Calculated properties

Formula, Symmetry, Method, Result
W5Sb4, "I4/m, No. 87", r2SCAN, distance between the nearest tungsten and antimony atoms 2.70 angstrom; nearest-neighbour W–W distance 2.81 angstrom
Sc2Te5O13, P-1, r2SCAN+rVV10, bulk modulus K 55 GPa
Sc5MnIr6, Immm, r2SCAN, calculated band gap including spin-orbit coupling 0.00 eV
AgCrTiS4, "P2/m, No. 10", r2SCAN, per-atom electron population of the occupied Ag(4d) states 9.8; Ag 4d-band center vs. VBM (occupied states) -3.69 eV; per-atom electron population of the occupied Cr(3d) states 4.7; Cr 3d-band center vs. VBM (occupied states) -2.52 eV; per-atom electron population of the occupied Ti(3d) states 2.6; Ti 3d-band center vs. VBM (occupied states) -3.44 eV